We ran PBEsol on Ga₅NP₄ [Imm2] and found that its isotropic shear modulus μ (Hill approximation) is 57.34 GPa, its E_Hill is 143.1 GPa, its isotropic Poisson ratio (VRH) is 0.248, its estimated Vickers hardness (empirical correlation) is 8.658 GPa and its aggregate compressional wave velocity V_P is 6.186 km/s.
When Nb₂Fe₃Co [R-3m] is calculated with MACE-MPA-0 (machine-learned potential), the isotropic shear modulus μ (Hill approximation) is 50.92 GPa, the E_Hill is 138.9 GPa, the elastic tensor component C11 is 245.2 GPa, the elastic tensor component C12 is 134.6 GPa, the elastic tensor component C13 is 128.0 GPa and the elastic tensor component C33 is 258.5 GPa.
When Te2As2Se [R-3m] is calculated with MACE-MPA-0+D3(BJ) (machine-learned potential), the isotropic shear modulus μ (Hill approximation) is 14.04 GPa, the E_Hill is 36.46 GPa, the elastic tensor component C11 is 76.94 GPa, the elastic tensor component C12 is 26.74 GPa, the elastic tensor component C13 is 20.63 GPa and the elastic tensor component C33 is 25.89 GPa.
When In₂Si₄O₁₁ [P-1] is calculated with MACE-MPA-0+D3(BJ) (machine-learned potential), the isotropic shear modulus μ (Hill approximation) is 27.48 GPa, the E_Hill is 73.44 GPa and the isotropic Poisson ratio (VRH) is 0.336.
When HfZn₃ [Pm-3m] is calculated with PET-OMAD-S (machine-learned potential), the isotropic shear modulus μ (Hill approximation) is 51.02 GPa, the E_Hill is 124.9 GPa, the elastic tensor component C11 is 113.4 GPa, the elastic tensor component C12 is 56.63 GPa, the elastic tensor component C44 is 75.51 GPa and the isotropic Poisson ratio (VRH) is 0.224.
When Rh₃Al₅ [P-6m2] is calculated with PET-OMat-S (machine-learned potential), the isotropic shear modulus μ (Hill approximation) is 25.90 GPa, the E_Hill is 72.62 GPa, the elastic tensor component C11 is 173.9 GPa, the elastic tensor component C12 is 72.36 GPa, the elastic tensor component C13 is 103.2 GPa and the elastic tensor component C33 is 237.4 GPa.
We ran PBEsol on Mg₃Zn₃HfO₈ [C2/m] and found that its isotropic shear modulus μ (Hill approximation) is 71.64 GPa, its E_Hill is 183.6 GPa, its isotropic Poisson ratio (VRH) is 0.282, its aggregate compressional wave velocity V_P is 6.251 km/s and its isotropic aggregate V_S is 3.446 km/s.
We ran SevenNet-l3i5 (machine-learned potential) on Be2CdZn2S5 [R3m] and found that its isotropic shear modulus μ (Hill approximation) is 30.38 GPa, its E_Hill is 80.11 GPa, its elastic tensor component C11 is 112.3 GPa, its elastic tensor component C12 is 48.15 GPa, its elastic tensor component C13 is 47.92 GPa and its elastic tensor component C33 is 157.0 GPa.
We ran PET-MAD-S 1.6 (machine-learned potential) on HgSn₂ZnTe₄ [C2/m] and found that its isotropic shear modulus μ (Hill approximation) is 15.28 GPa, its E_Hill is 41.06 GPa, its isotropic Poisson ratio (VRH) is 0.343, its aggregate compressional wave velocity V_P is 2.967 km/s, its isotropic aggregate V_S is 1.449 km/s and its Θ_D (elastic) is 157.9 K.
When In4AlBi5 [I-4] is calculated with SevenNet-0 (machine-learned potential), the isotropic shear modulus μ (Hill approximation) is 10.27 GPa, the E_Hill is 27.82 GPa, the elastic tensor component C11 is 43.81 GPa, the elastic tensor component C12 is 24.96 GPa, the elastic tensor component C13 is 26.59 GPa and the elastic tensor component C33 is 41.86 GPa.
We ran PET-OMat-S (machine-learned potential) on Sn₄PbSi₃ [R3m] and found that its isotropic shear modulus μ (Hill approximation) is 21.82 GPa, its E_Hill is 55.99 GPa, its elastic tensor component C11 is 72.84 GPa, its elastic tensor component C12 is 28.46 GPa, its elastic tensor component C13 is 24.97 GPa and its elastic tensor component C33 is 85.43 GPa.
We ran SevenNet-l3i5+D3(BJ) (machine-learned potential) on Na₆OS₂ [P-3m1] and found that its isotropic shear modulus μ (Hill approximation) is 23.42 GPa, its E_Hill is 57.81 GPa, its elastic tensor component C11 is 62.45 GPa, its elastic tensor component C12 is 16.43 GPa, its elastic tensor component C13 is 25.63 GPa and its elastic tensor component C33 is 67.58 GPa.
When BaMgSe₂ [R3m] is calculated with PET-MAD-S 1.6 (machine-learned potential), the isotropic shear modulus μ (Hill approximation) is 27.73 GPa, the E_Hill is 70.24 GPa, the elastic tensor component C11 is 83.24 GPa, the elastic tensor component C12 is 37.21 GPa, the elastic tensor component C13 is 23.96 GPa and the elastic tensor component C33 is 115.7 GPa.
When Co₂PtAl₃ [P4/mmm] is calculated with MACE-MPA-0 (machine-learned potential) (remark: doubtful: it relaxed to a cell whose proportions differ from the given one's by over 8%), the isotropic shear modulus μ (Hill approximation) is 71.16 GPa, the E_Hill is 190.2 GPa, the elastic tensor component C11 is 261.1 GPa, the elastic tensor component C12 is 147.4 GPa, the elastic tensor component C13 is 175.4 GPa and the elastic tensor component C33 is 225.9 GPa.
We ran vdW-DF2 on Cs2GeCl5Br [I4mm] and found that its isotropic shear modulus μ (Hill approximation) is 6.81 GPa, its E_Hill is 17.68 GPa, its elastic tensor component C11 is 24.78 GPa, its elastic tensor component C12 is 7.53 GPa and its elastic tensor component C13 is 11.89 GPa.
We ran PBEsol on ordered Ga₀.₄Al₀.₆As [Imm2] and found that its isotropic shear modulus μ (Hill approximation) is 40.80 GPa, its E_Hill is 102.8 GPa, its isotropic Poisson ratio (VRH) is 0.259, its estimated Vickers hardness (empirical correlation) is 6.160 GPa and its aggregate compressional wave velocity V_P is 5.388 km/s.
When HgPbSe [P3m1] is calculated with PBEsol, the isotropic shear modulus μ (Hill approximation) is 11.97 GPa, the E_Hill is 30.86 GPa, the elastic tensor component C11 is 45.08 GPa, the elastic tensor component C12 is 9.66 GPa, the elastic tensor component C13 is 20.09 GPa and the elastic tensor component C33 is 29.72 GPa.
We ran PET-OMat-S (machine-learned potential) on Cd₂Ni₃Si [R-3m] and found that its isotropic shear modulus μ (Hill approximation) is 60.48 GPa, its E_Hill is 158.4 GPa, its elastic tensor component C11 is 205.5 GPa, its elastic tensor component C12 is 95.32 GPa, its elastic tensor component C13 is 92.27 GPa and its elastic tensor component C33 is 285.9 GPa.
When KLiTe [P-6m2] is calculated with optPBE-vdW, the isotropic shear modulus μ (Hill approximation) is 12.32 GPa, the E_Hill is 30.35 GPa, the elastic tensor component C11 is 46.76 GPa, the elastic tensor component C12 is 14.11 GPa and the elastic tensor component C13 is 6.00 GPa.
When NbOsAs [F-43m] is calculated with MACE-MPA-0 (machine-learned potential), the isotropic shear modulus μ (Hill approximation) is 44.87 GPa, the E_Hill is 125.7 GPa, the elastic tensor component C11 is 263.9 GPa, the elastic tensor component C12 is 183.0 GPa, the elastic tensor component C44 is 48.07 GPa and the isotropic Poisson ratio (VRH) is 0.400.
We ran MACE-MPA-0 (machine-learned potential) on GaAl₃AsBi₃ [P3m1] and found that its isotropic shear modulus μ (Hill approximation) is 17.42 GPa, its E_Hill is 46.48 GPa, its elastic tensor component C11 is 66.95 GPa, its elastic tensor component C12 is 34.93 GPa, its elastic tensor component C13 is 33.65 GPa and its elastic tensor component C33 is 82.78 GPa.
When K2NaAuO [P4/mmm] is calculated with SevenNet-l3i5+D3(BJ) (machine-learned potential), the isotropic shear modulus μ (Hill approximation) is 15.17 GPa, the E_Hill is 38.10 GPa, the elastic tensor component C11 is 52.50 GPa, the elastic tensor component C12 is 5.92 GPa, the elastic tensor component C13 is 14.85 GPa and the elastic tensor component C33 is 60.40 GPa.
We ran MACE-MPA-0+D3(BJ) (machine-learned potential) on Li₂GaBS₄ [I-4] and found that its isotropic shear modulus μ (Hill approximation) is 27.50 GPa, its E_Hill is 72.11 GPa, its elastic tensor component C11 is 98.65 GPa, its elastic tensor component C12 is 38.21 GPa, its elastic tensor component C13 is 55.90 GPa and its elastic tensor component C33 is 75.69 GPa.
When MoTi₄C₅ [I4/m] is calculated with PET-OMAD-S (machine-learned potential), the isotropic shear modulus μ (Hill approximation) is 160.6 GPa, the E_Hill is 402.2 GPa, the elastic tensor component C11 is 524.0 GPa, the elastic tensor component C12 is 157.0 GPa, the elastic tensor component C13 is 126.9 GPa and the elastic tensor component C33 is 566.1 GPa.